| compound | symmetry | case | method | mean distance to the nearest neighbour [Å] | distance between the film's outermost nuclei [Å] | shortest distance between two atoms [Å] |
|---|---|---|---|---|---|---|
| Pt4Cu | I4/m | (101) surface, 9.8 Å film | r²SCAN | 2.610 | 8.768 | 2.546 |